## HfPo (Fm-3m)
PET-MAD-S 1.6 (machine-learned potential) results
remark: without LO-TO splitting
highest-frequency Γ mode without LO–TO splitting: 125 1/cm

## La2Ni3MnSi4 (P-4m2), on the lattice of La2Ni3MnGe4
LDA results
remark: doubtful
spin polarization near EF: 17.94 %

## orthorhombic Mg₂YIn₃ (Cmmm)
MACE-MPA-0 (machine-learned potential) results
frequency of the lowest Γ-point optical mode (negative values denote imaginary frequencies): 69.05 1/cm

## triclinic Hf₃PtSe₈ (P1), Cm ordering
r²SCAN0 results
remark: doubtful: a label or description may not fit the structure that was computed
computed energy band gap: 1.5 eV

## Y2Zr2O7 (Fd-3m), +3.6% uniaxial strain along [001]
HSE06 results
computed energy band gap: 4.4 eV

## CrPt9Au2 (P4/mmm)
PBEsol+DMFT results
largest local d moment surviving at long times in the paramagnet: 3.292 Bohr magnetons
largest instantaneous d-shell magnetic moment: 3.578 Bohr magnetons

## trigonal Ge₃Si₂C (P3m1), at p = 2 GPa
GFN1-xTB (tight binding) results
computed energy band gap: 0.0 eV

## tetragonal Ir₂Co₄PtGeSi₄ (I4mm)
MACE-MPA-0 (machine-learned potential) results
frequency of the lowest Γ-point optical mode (negative values denote imaginary frequencies): 47.31 1/cm

## monoclinic Co₂Pt₂Ni₃ (C2/m)
r2SCAN results
ΔHf: -0.1 eV/atom

## rhombohedral SbBSe (R3̄m), biaxially strained by +4.5% in the (0001) plane
rVV10 results
computed energy band gap: 0.0 eV

## hexagonal HfZnGa (P6₃/mmc)
vdW-DF3-opt2 results
N(E) within ~0.2 eV of EF: 0.362 states/eV per atom

## tetragonal SrAuBi (I4₁md)
HSE06 results
computed energy band gap: 0.0 eV